DFT results

- the gas-phase dissociation CHFBr⁻ → CHBr⁻ + F: ωB97M-V//ωB97X-D3(BJ) (remark: not checked against measurements) 0 K dissociation energy 4.79 eV
- dissociation of ZrF4(PH3)⁻ into ZrF3(PH3) and F⁻ in the gas phase: ωB97M-V//ωB97X-D3(BJ) (remark: not checked against measurements) 0 K dissociation energy 3.66 eV
- gas-phase dissociation SnMe3(SiCl3)⁺ → SnMe3⁺ + SiCl3: ωB97M-V//ωB97X-D3(BJ) (remark: not checked against measurements) 0 K dissociation energy 0.74 eV
- gas-phase dissociation ScCl2(NEtMe)⁻ → ScCl2 + NEtMe⁻: ωB97M-V//ωB97X-D3(BJ) (remark: not checked against measurements) 0 K dissociation energy 4.37 eV
- gas-phase dissociation MoMeF2⁻ → MoMeF⁻ + F: ωB97M-V//ωB97X-D3(BJ) (remark: not checked against measurements; a ground state's spin is unsure) 0 K dissociation energy 5.56 eV
- the gas-phase dissociation 2-C5F8⁻ → CF3CCCF2CF2⁻ (rearranged) + F, parent molecule: octafluoro-2-pentyne: ωB97M-V//ωB97X-D3(BJ) (remark: not checked against measurements) 0 K dissociation energy 3.53 eV
- unimolecular decomposition CoO(OH)⁻ → OH + CoO⁻ in vacuum: ωB97M-V//ωB97X-D3(BJ) (remark: not checked against measurements; a ground state's spin is unsure) 0 K dissociation energy 4.77 eV
- the gas-phase dissociation SnCl4(PH3)⁺ (in loosely held pieces) → SnCl3(PH3) + Cl⁺: ωB97M-V//ωB97X-D3(BJ) (remark: not checked against measurements; DFT may falsely share the charge between the ion's pieces) 0 K dissociation energy 7.25 eV